First-principles data

When a hafnium dopant on a niobium site (next to 1 C and 5 N) in ZrNbCN [P4mm, tetragonal] (25% Hf doping) is calculated with HISS, the N(E) within ~0.4 eV of E_F is 0.258 states/eV per atom.

When MgNi2Al [Fm-3m] is calculated with r²SCAN, the N(E) within ~0.4 eV of E_F is 0.547 states/eV per atom.

We ran r²SCAN on a nanosheet of PtTa2S2Se4 and found that its N(E) within ~0.4 eV of E_F is 0.133 states/eV per atom.

When a neutral platinum-on-molybdenum antisite in MoPt3 [P4/mmm, tetragonal] (36-atom supercell) is calculated with r2SCAN+SOC, the N(E) within ~0.4 eV of E_F is 0.803 states/eV per atom.

When Sb substituting for Ge (next to 6 Co and 3 Ti) in TiCoGe [P31m] (1 in 9) is calculated with PBEsol (remark: doubtful: the cells may be in different spin or electronic states, so their differences needn't come from the stated change), the N(E) within ~0.4 eV of E_F is 0.774 states/eV per atom, the spin polarisation near the Fermi level is 0.12 %, the net spin magnetisation per cell is 0.322 μ_B and the largest local magnetic moment (spin contribution) is 0.349 μ_B.

We ran TM on Hf substituting for Ta in Ta2Co [I4/mcm] (1 in 16) and found that its N(E) within ~0.4 eV of E_F is 0.939 states/eV per atom.

When a copper dopant on a gold site (5-fold site) in Sr2Au3AgGa4 [C222, orthorhombic] (1-in-9 replacement) is calculated with LDA, the N(E) within ~0.4 eV of E_F is 0.452 states/eV per atom.

We ran PBEsol on HfTi3Pt6Ni6 [Fmm2, orthorhombic] (remark: doubtful: the average over energy may be far from the value at the Fermi level itself, and can even change the other way) and found that its N(E) within ~0.4 eV of E_F is 0.541 states/eV per atom.